Mg0.5V0.5B2 [P6/mmm], random alloy
functional: r²SCAN
average nearest-neighbor distance d(V–B): 2.35 angstrom
average nearest-neighbor distance d(Mg–B): 2.40 angstrom

Ba5Nb0.5Ta3.5O15 [P-3m1], random alloy
functional: r²SCAN
average nearest-neighbor distance d(Nb–O): 1.96 angstrom
average nearest-neighbor distance d(Ta–O): 1.96 angstrom

Ir0.75Al0.25F3 [R-3c], random alloy
functional: r²SCAN
average nearest-neighbor distance d(Al–F): 1.82 angstrom
average nearest-neighbor distance d(Ir–F): 2.01 angstrom

InP0.033N0.967 [P63mc], random alloy
functional: r²SCAN
average nearest-neighbor distance d(In–N): 2.17 angstrom
average nearest-neighbor distance d(In–P): 2.45 angstrom

Sr2V0.75Mn0.25O4 [I4/mmm], random alloy
functional: r2SCAN+U
average nearest-neighbor distance d(V–O): 1.92 angstrom
average nearest-neighbor distance d(Mn–O): 1.98 angstrom

Y1.5Gd1.5GaO6 [Cmc21], random alloy
functional: r²SCAN
average nearest-neighbor distance d(Gd–O): 2.38 angstrom
average nearest-neighbor distance d(Y–O): 2.36 angstrom

Pt0.746Fe0.254 [Fm-3m], random alloy
functional: r²SCAN
⟨dNN(Fe–Fe)⟩: 2.83 angstrom
average nearest-neighbor distance d(Fe–Pt): 2.70 angstrom
⟨dNN(Pt–Pt)⟩: 2.78 angstrom

Ca1.524Ba1.476SnO [Pm-3m], random alloy
functional: r2SCAN+rVV10
average nearest-neighbor distance d(Ba–O): 2.71 angstrom
average nearest-neighbor distance d(Ca–O): 2.45 angstrom

La3NiRh3Ge4 [Immm], random alloy
functional: r²SCAN
average nearest-neighbor distance d(Ni–Ge): 2.39 angstrom
average nearest-neighbor distance d(Rh–Ge): 2.49 angstrom

CuGa0.75Al0.25Se2 [I-42d], random alloy
functional: r²SCAN
average nearest-neighbor distance d(Al–Se): 2.41 angstrom
average nearest-neighbor distance d(Ga–Se): 2.43 angstrom

CaPt0.25Ag0.75Sb [Pnma], random alloy
functional: r²SCAN
average nearest-neighbor distance d(Ag–Sb): 2.80 angstrom
average nearest-neighbor distance d(Pt–Sb): 2.68 angstrom

YCr0.75Ti0.25O3 [Pnma], random alloy
functional: r2SCAN+U
average nearest-neighbor distance d(Ti–O): 2.03 angstrom
average nearest-neighbor distance d(Cr–O): 1.99 angstrom

AgAl0.9In0.1O2 [R-3m], random alloy
functional: r²SCAN
average nearest-neighbor distance d(In–O): 2.13 angstrom
average nearest-neighbor distance d(Al–O): 1.92 angstrom

CaMn0.25Ti0.75O3 [Pnma], random alloy
functional: r2SCAN+U
average nearest-neighbor distance d(Mn–O): 1.91 angstrom
average nearest-neighbor distance d(Ti–O): 1.95 angstrom

Ni0.75Cr0.25Si [P213], random alloy
functional: r²SCAN
⟨dNN(Cr–Cr)⟩: 2.77 angstrom
average nearest-neighbor distance d(Cr–Ni): 2.79 angstrom
average nearest-neighbor distance d(Cr–Si): 2.40 angstrom
⟨dNN(Ni–Ni)⟩: 2.74 angstrom
average nearest-neighbor distance d(Ni–Si): 2.41 angstrom

Al4C2.875Si0.125 [R-3m], random alloy
functional: r²SCAN
average nearest-neighbor distance d(Al–C): 2.07 angstrom
average nearest-neighbor distance d(Al–Si): 2.27 angstrom